crystal  symmetry  system  functional  Bader charge of As (mean over 3 atoms 3.0 Å from the defect's centre) [e]  Bader charge of Ga (mean over 3 atoms 3.1 Å from the defect's centre) [e]  Bader charge of Ga (mean over 6 atoms 4.2 Å from the defect's centre) [e]  Bader charge of Ga (mean over 3 atoms 5.0 Å from the defect's centre) [e]
zinc-blende GaAs  F-43m  Cu on Ga's site next to Se on As's site, charge -1  r2SCAN  -0.59  0.72  0.65  0.66